{"compound": "InGaZnO4 (amorphous)", "system": "Zn atom (neighbours O at 1.93, 1.94, 2.04 and 2.08 Å; nearest metal Zn at 2.90 Å; 2.61 Å from the defect) at interstitial H (charge +1; as a hydroxyl; nearest metals Zn at 2.3 Å, Ga at 2.5 Å, Zn at 2.6 Å, Ga at 2.7 Å and Zn at 3.4 Å)", "method": "r²SCAN", "remark": "not checked against measurements; a learned potential made the glass; without the cell's charged background, about 0.2 eV higher per unit of positive charge; with the core hole its sign may differ", "initial-state zinc 1s core-electron binding energy minus its mean value in the film without defects [eV]": 0.27, "initial-state zinc 1s core-electron binding energy minus that of the same atom without the defect [eV]": 0.56}